First-principles data

With transition-state theory on HSE06-D3(BJ)//r2SCAN+rVV10 with a CCSD(T) cluster correction, we obtain for the reaction SiHCl3(g) + H* → SiHCl2* + HCl(g) (exchange with a surface group; the two bonds swap partners) at a surface Si atom on H-covered Si(111) (1.15 nm² cell) (remark: not checked against measurements) a log10 of the rate of crossing the barrier in s⁻¹ (from the gas at 1 Torr, per free site, 400 °C) of -14.7, a log10 of the rate of crossing the barrier in s⁻¹ (from the gas at 1 Torr, per free site, 600 °C) of -10.9, a log10 of the rate of crossing the barrier in s⁻¹ (from the gas at 1 Torr, per free site, 800 °C) of -8.4, a log10 of the rate of crossing the barrier in s⁻¹ (from the gas at 1 Torr, per free site, 1000 °C) of -6.7, a log10 of the rate constant of crossing the barrier in s⁻¹ (from the adsorbed state, 400 °C) of -5.9 and a log10 of the rate constant of crossing the barrier in s⁻¹ (from the adsorbed state, 600 °C) of -1.7.

Calculations on the reaction O-SiHCl2* + H → O-SiCl2* + H2 (hydrogen abstraction by a radical; following O-H* + SiHCl3 → O-SiHCl2* + HCl; the grafted Si is bonded to one O of the surface) on α-cristobalite SiO$_{2}$(101) surface with 4.9 single silanol groups/nm² (in-plane supercell area of 1.63 nm²) with transition-state theory on HSE06-D3(BJ)//r2SCAN+rVV10 (remark: not checked against measurements) yield a log10 of the rate of crossing the barrier in s⁻¹ (from the gas at 1 Torr, per free site, 100 °C) of 5.2, a log10 of the rate of crossing the barrier in s⁻¹ (from the gas at 1 Torr, per free site, 200 °C) of 5.4 and a log10 of the rate of crossing the barrier in s⁻¹ (from the gas at 1 Torr, per free site, 300 °C) of 5.6.